Computed values

monoclinic Ba₃Zn₃Sc₂S₉ (space group #15), spin polarization neglected by r2SCAN meta-GGA => atomic volume 23.8 Å³/atom
monoclinic SrCuZnF₇ (space group #11) by r2SCAN meta-GGA => maximum on-site magnetic moment 1.20 μ_B, spontaneous magnetization 0.00 T, E(lowest non-FM order) − E(FM) -5 meV per magnetic atom
W2FeSn (space group P2/m) by r2SCAN meta-GGA (remark: the magnetic order is undecided) => net spin moment 0.60 μB/atom
tetragonal Sr₂SbF (space group #122) by r2SCAN meta-GGA => net spin moment 0.00 μB/atom
Ni2GeTe5 (space group P21/m) by r²SCAN+rVV10 => net spin moment 0.00 μB/atom
ErNi2ScO5 (space group P-1) by r²SCAN+U (remark: 4f moments left out) => net spin moment 0.00 μB/atom
PdGeAs2 (space group Pbcn), no spin by r²SCAN+rVV10 => atomic volume 19.1 Å³/atom
tetragonal Ga₂WN₄ (space group #111) by r2SCAN meta-GGA => ΔE_f -0.29 eV atom⁻¹
orthorhombic CrTi₂N₃ (space group #71) by r2SCAN meta-GGA => shear modulus 187 GPa, modulus of elasticity 457 GPa
monoclinic silver orthovanadate (Ag₃VO₄) (space group #5) by r2SCAN meta-GGA => crystal density 6.17 g/cm³, energy relative to competing phases 42 meV atom⁻¹, energy of cohesion 4.30 eV atom⁻¹
(332)-oriented tetragonal Mn₂Be surface (space group #140) by r2SCAN meta-GGA => surface energy γ 2.26 J m⁻²
tetragonal Ba₄Bi₂Te (space group #122) by r2SCAN meta-GGA => ΔE_f -1.48 eV atom⁻¹
hexagonal SnSi₆ (space group #194) by r2SCAN meta-GGA => ΔE_f 0.21 eV atom⁻¹
hexagonal Mg₂WSe₅ (space group #187) by r²SCAN+rVV10 => net spin moment 0.00 μB/atom
triclinic Mg₂MoSe₃ (space group #1) by r²SCAN+rVV10 => crystal density 5.20 g/cm³, energy relative to competing phases 26 meV atom⁻¹
LaNdAcMnPO3Te (space group R-3m) by HSE06 hybrid DFT (remark: 4f levels left out) => computed band gap 1.51 eV
tetragonal ScNb₃Fe₃CoAl₁₆ (space group #99), double counting: fixed, bands: pbesol, kelvin: 600 by PBEsol+DMFT at 600 K with a fixed double counting => magnetic-ion contribution to the states at the poorer edge of the DMFT gap (0 if there is no gap or a wide band sets it) 0.00 %
triclinic NiAu₂ZrO₄ (space group #2) by r²SCAN+U => net spin moment 0.00 μB/atom
cubic Zn₄B₆O₁₃ (space group #217) by r2SCAN meta-GGA => ΔE_f -2.29 eV atom⁻¹
orthorhombic Sr₂CaH₆ (space group #62) by Slack's formula on r²SCAN's elastic constants => lattice thermal conductivity estimated with the Slack equation at room temperature 2.3 W m-1 K-1
hexagonal La₃PdAlS₇ (space group #173), u: 8.2, j: 0.93, double counting: following, bands: pbesol, kelvin: 600 by PBEsol+DMFT at 600 K with U = 8.2 eV and J = 0.93 eV => magnetic-ion contribution to the states at the poorer edge of the DMFT gap (0 if there is no gap or a wide band sets it) 0.00 %
trigonal BePtSe₃ (space group #156) by r²SCAN+rVV10 => net spin moment 0.00 μB/atom
rhombohedral Li₃Sc₃MgCu₄Ga₄ (space group #160) by DFT (PBEsol) => shear modulus 45 GPa, modulus of elasticity 113 GPa
(211)-oriented cubic Sr₃Fe₄O₉ surface (space group #204) by r²SCAN+U (remark: may be polar) => surface energy γ 1.09 J m⁻²
CaNiN (space group P42/mmc), double counting: fixed, bands: pbesol, kelvin: 600 by PBEsol+DMFT at 600 K with a fixed double counting, paramagnetic => E_g (DMFT, paramagnetic) 0.0 eV, ratio of the DMFT effective mass to the band mass 1.73, DMFT-calculated electronic heat capacity coefficient per f.u. 5.9 mJ/(mol K²), largest long-lived local moment along one axis in paramagnetic DMFT 0.24 μ_B
(01-18)-oriented rhombohedral Co₃Cu₅ surface (space group #166) by r2SCAN meta-GGA => work function 4.94 eV
orthorhombic ferric oxide (Fe₂O₃) (space group #24) by r²SCAN+U => crystal density 4.83 g/cm³, energy relative to competing phases 43 meV atom⁻¹; vs lab value: Fe2O3 (α, R-3c): density 5.24 g/cm³ (mineral)
ZrTiO3 (space group R-3m) by r²SCAN+U => computed band gap 0.00 eV
(0001)-oriented trigonal AgSbTeO₆ surface (space group #163) by r2SCAN meta-GGA => E_vac − E_VBM 6.04 eV
MgHgSe2 (space group I-42d), (110) surface by r²SCAN+rVV10 => surface energy γ 0.45 J m⁻²
(121)-oriented tetragonal Ni₅N surface (space group #87), spin polarization neglected by r2SCAN meta-GGA => surface energy γ 2.00 J m⁻²
(101)-oriented tetragonal Zn₂SnGeP₄ surface (space group #82) by r2SCAN meta-GGA => surface energy γ 0.85 J m⁻²